crystal; space group; system; method; remark; result
In-Ga-Zn oxide (amorphous, 3:1:1 metal atomic ratio); -; "O atom (of a hydroxyl; neighbours Ga at 1.88 Å (which has 4 O), Zn at 2.15 Å (5 O), In at 2.32 Å (6 O); H at 1.023 Å; 1.02 Å from the defect) at interstitial H (charge +1; as a hydroxyl; nearest metals In at 2.5 Å, Ga at 2.6 Å, Zn at 2.6 Å, In at 2.6 Å and In at 2.7 Å)"; LAK on r2SCAN geometries; "such values missed their lab check; a learned potential made the glass"; "quadrupole coupling C_Q of ¹⁷O -3.88 MHz; field-gradient asymmetry η 0.77"
amorphous gallium-zinc oxide (1:2 Ga:Zn); -; "O atom (bonded to 3 Ga; 3.97 Å from the defect) at an O vacancy with one H 2.6 Å away (charge -1; as H on metal; the missing O was bonded to 4 Zn; the metals nearest to the vacant site are Zn at 1.5 Å, Zn at 1.6 Å, Zn at 1.8 Å, Zn at 2.1 Å and Zn at 3.5 Å)"; r²SCAN; "not checked against measurements; a learned potential made the glass; metals trap two of the electrons, and in HSE06 such forms are almost never as stable as charge +1; without the cell's charged background, about 0.2 eV higher per unit of positive charge; with the core hole its sign may differ"; "initial-state O 1s binding-energy shift (relative to its element's mean in the defect-free film) 0.40 eV; initial-state O 1s binding-energy shift (relative to the same atom without the defect) -0.01 eV"
splitting of chemisorbed AlHF into adsorbed AlH and a fluorine adatom on Al-terminated Ni2Al3(10-11); -; -; rev-vdW-DF2; this method puts whole depositions too far uphill; reaction energy (each species adsorbed separately) -0.19 eV
amorphous In-Ga-Zn oxide (In:Ga:Zn = 1:1:4); -; "In atom (neighbours O at 2.13, 2.22, 2.22 and 2.25 Å; H at 1.95 Å; nearest metal Zn at 3.15 Å; 1.95 Å from the defect) at an O vacancy with one H 3.6 Å away (charge 0; as H on metal; the missing O was bonded to 2 In and 2 Zn; the metals nearest to the vacant site are In at 1.9 Å, In at 2.2 Å, Zn at 2.3 Å, Zn at 2.5 Å and In at 3.5 Å)"; LAK on r2SCAN geometries; "a learned potential made the glass; it may ionize in a larger cell; this form is never the stable one in HSE06"; "net s spin on the atom (in its PAW sphere) 0.033 electrons; net p spin on the atom (in its PAW sphere) 0.048 electrons; net d spin on the atom (in its PAW sphere) 0.008 electrons"
bare (010) face of beta-Ga2O3; -; "C atom (in C4H10AlO; bonded to 3 H and Al) of reacted AlMe2(OiPr) (split into C4H10AlO (on Ga and O) and CH3 (on Ga)), adsorption density 0.73 nm⁻²"; HSE06 ΔSCF on r2SCAN+rVV10 geometries; "not checked against measurements; the surface is metastable, as it has a lower form; other products may be lower"; core-level C 1s binding-energy shift (relative to C bonded to 3 H and Al in gaseous AlMe2(OiPr)) -0.91 eV
zinc-blende ZnS(110), with one H2S for each top Zn, a third of them split into SH and H; -; "band of the S-H stretch of hydrogen-bonded SH2 bonded to Zn (the higher in wavenumber of 2 such; one mode per cell) at the reacting site after the step S-H* + MoO2Cl2 → S-MoO2Cl* + HCl, 1.2 nm² cell"; rev-vdW-DF2; the product may have lower forms; harmonic wavenumber 2428 cm-1
diffusion of the substitutional S–Ru-vacancy pair along the Σ3 (112)[1-10] STGB of CsCl-type RuAl; -; -; r²SCAN; "not checked against measurements; the defect's lowest form includes an antisite, and might come apart"; segregation energy from the same defect in bulk RuAl (negative if bound) -0.67 eV
reaction Ir(EtCp)(CO)2* → Ir(CO)2* + (EtCp)* on Ir(111) precovered with 5.6 CO per nm²; -; 1.61 nm² of surface per periodic cell; optB88-vdW//rev-vdW-DF2; "the same calculation in rev-vdW-DF2 missed its lab check on clean surfaces' barriers; it binds differently on the clean surface"; energy of the transition state less that on the clean surface, both relative to the gas 0.74 eV
the reaction Co(acac)3* → Co(CH3C(O)CHC(CH2)O)(acac)2* + H* on Si-terminated CoSi2(111) precovered with 2.0 N(CH3)2 per nm²; -; 1.49 nm² cell, acac: acetylacetonate; harmonic transition-state theory on RPBE//rev-vdW-DF2; may be too fast, as any rise to the separated fragments isn't counted; log10 of the reaction probability per collision from the gas (300 °C, if the layer doesn't block it) -37.0
HfO2; Pca21, #29; O-site C, O site, CN = 4 (Hf), d_avg = 2.18 Å, M = 1 μB (q = +5), 0 μB (q = +4); HSE06 + one-dimensional multiphonon theory; "it has rearranged away from the named sites; one charge is never the lowest (negative U); an unsure charge correction; a lower structure may be missing; the repulsion is overstated; such values missed their lab check badly, and real capture can be far faster"; "direct multiphonon capture cross-section at 300 K (hole capture at charge +4) 3.5e-21 cm²; direct multiphonon capture cross-section at 150 K (hole capture at charge +4) 3.9e-23 cm²; direct multiphonon capture cross-section at 450 K (hole capture at charge +4) 2.7e-20 cm²; direct multiphonon capture coefficient at 300 K (hole capture at charge +4) 2.2e-14 cm³/s; activation energy of the capture cross-section near 300 K (hole capture at charge +4) 0.14 eV"
Ni2Si; Pnma, #62; He hopping between interstitial positions, He surrounded by 3 Ni and 1 Si at the rate-determining saddle point for three-dimensional diffusion; r²SCAN; -; "Bader charge of He -0.12 e; Bader volume of He 3.5 Å³"
reaction Rh(hfac)(CO)2* → Rh(CO)2* + hfac* on Rh(211) precovered with 4.5 Si per nm²; -; 1.78 nm² cell, hfac: hexafluoroacetylacetonate; RPBE//rev-vdW-DF2; "DFT didn't follow the whole path; it binds differently on the clean surface; the clean surface's value is doubtful"; energy of the transition state less that on the clean surface, both relative to the gas 0.71 eV
gas-phase dissociative electron attachment e⁻ + SiBr(OMe)3 → Si(OMe)3⁻ + Br; -; -; CCSD(T)//ωB97X-D3(BJ); not checked against measurements; thermochemical threshold energy at 0 K 2.99 eV
In-Ga-Zn oxide (amorphous, 1:4:1 metal atomic ratio); -; "O atom (bonded to 2 Ga and 1 Zn; 3.11 Å from the defect) at an O vacancy (charge 0; the missing O was bonded to 1 In, 1 Ga and 1 Zn; nearest metals Ga at 1.5 Å, In at 1.8 Å, Zn at 2.5 Å, Ga at 3.3 Å and Ga at 3.5 Å)"; LAK on r2SCAN geometries; "such values missed their lab check; a learned potential made the glass"; quadrupole coupling C_Q of ¹⁷O 5.33 MHz
wurtzite AlN; P63mc, #186; complex formed by Al-site Si and Al-site Ti, charge +1, spin 1/2, about C1 symmetry, nucleus: Si with 4 N at 1.75 to 1.78 Å, part of the defect, 3.19 Å from the atom with the most spin; HSE; the isotropic part lacks core polarization; "principal ²⁹Si hyperfine value (smallest in size) -18.4 MHz; principal ²⁹Si hyperfine value (middle in size) -19.1 MHz; principal ²⁹Si hyperfine value (largest in size) -22.4 MHz"
Na-doped, O-deficient tetragonal ZrO2 (P42/nmc) with Na on 6.25% of cation sites and compensating vacancies on 4.69% of O sites; -; fully relaxed, single Zr30Na2O61 SQS; r2SCAN+rVV10; this method missed its lab check; energy relative to the polar Pca21 phase -54.8 meV per formula unit
added Mo atom in a-TeO2; -; total charge +3, sample mean over the set of cells; HSE06 on r2SCAN geometries; "not checked against measurements; a learned potential made the glass; a lower path may be missing; a saddle is unconfirmed"; barrier to migrate 10 Å from its lowest site 4.29 eV
InF3(01-12); -; ligand transfer F* + HI → I* + HF, which hands I to a top In atom (originally bonded to 6 F), 1.17 nm² cell; RPBE//r2SCAN+rVV10; "r2SCAN+rVV10 missed its lab check on barriers; a more strongly bound state lies off this path"; overall barrier (largest rise from any state to a later one, desorption included) 0.28 eV
α-PbO2 phase of TiO2 with 1 Er substituting for Ti and 1 F for O per 16-formula-unit cell; -; relaxed to zero stress, lowest-energy configuration sampled, SG P1; r2SCAN+rVV10; "not checked against measurements; the α-PbO2-type cell's phonons weren't tested"; "mean bond length of Ti 1.939 Å; effective coordination number of Ti 5.5; mean bond length of Er 2.162 Å; effective coordination number of Er 5.8"
WSe2 multilayer of 6 layers in the AbA BcB AbA CaC AbA BcB stacking order; -; registry given bottom first, anions in caps; optB86b-vdW; not checked against measurements; "lattice constant (fixed at the lone layer's) 3.297 Å; electrostatic potential step (vacuum above minus below) -50.7 mV; out-of-plane 2D polarization (positive upward) -0.449 pC/m"
CdI2-type ZnCl2 on HfS2 in antiparallel AbC AcB stacking; -; atomic planes listed from the bottom, A/B/C for anions, layers strained to share one in-plane unit cell; r2SCAN+rVV10; not checked against measurements; "interlayer spacing between the facing atomic planes 3.070 Å; electrostatic potential step (vacuum above minus below) 76.2 mV; interlayer shear mode of rigid layers 17.2 cm-1; interlayer breathing mode of rigid layers 34.8 cm-1; electron transfer from the lower layer to the upper -2.04 ×10¹² cm⁻²"
amorphous In-Ga-Zn oxide (In:Ga:Zn = 4:2:3); -; O atom (neighbours In at 2.06 Å (which has 5 O), In at 2.17 Å (6 O), Zn at 2.17 Å (5 O), In at 2.18 Å (6 O)), defect-free, quenched sample 6, 1 eV broadening, energy scale calibrated to ZnO's measured peak; r2SCAN with half a core hole; "not checked against measurements; a learned potential made the glass"; "peak cross-section of the O K-edge absorption (1st of 3 peaks) 1.23 Mb; peak cross-section of the O K-edge absorption (2nd of 3 peaks) 0.77 Mb; peak cross-section of the O K-edge absorption (3rd of 3 peaks) 0.79 Mb"
zircon-type ZrSiO4; -; complex formed by O-site N and an O vacancy, charge 0, spin 1/2, about Cs symmetry, nucleus: Zr with 7 O at 2.06 to 2.24 Å, 3.76 Å from the atom with the most spin; HSE; "this charge is never the stable one; the isotropic part is numerically unsure by about 3 MHz; the isotropic part lacks core polarization"; "principal ⁹¹Zr hyperfine value (smallest in size) -14.9 MHz; principal ⁹¹Zr hyperfine value (middle in size) -18.2 MHz; principal ⁹¹Zr hyperfine value (largest in size) -36.1 MHz"
alpha-Al2O3; R-3c, #167; complex formed by Al-site Ca and O-site F, q = +1, S = 1/2, approximately C1 symmetry; DD-PBE0 on HSE06 geometries; -; "net spin on all the Al atoms -0.02 electrons; net spin on all the Ca atoms 0.01 electrons; net spin on all the F atoms 0.00 electrons; net spin on all the O atoms 1.00 electrons"